{"formula": "Cr1 Hf1 O6 Ta1", "sg": "P4₂nm, no. 102", "xc": "r2SCAN+U", "mean spins with what they induce (Cr) [μB]": 3}
{"formula": "Fe4 Pt2 Rh3", "sg": "C2/m, no. 12", "xc": "r2SCAN meta-GGA", "shear modulus [GPa]": 65.8, "Young's modulus [GPa]": 179, "Poisson ratio": 0.36, "density [g/cm³]": 12.3, "hydrostatic bulk modulus [GPa]": 216, "universal anisotropy index": 3.0}
{"formula": "Sc1 Si4 Sr1", "sg": "Pbam, no. 55", "xc": "r2SCAN meta-GGA", "colour CIELAB (L*)": 77, "colour CIELAB (a*)": 3, "colour CIELAB (b*)": 3, "colour CIELAB (C*)": 4}
{"formula": "EuCN2", "sg": "Pnma", "xc": "r2SCAN meta-GGA", "volume [Å³/atom]": 16.1}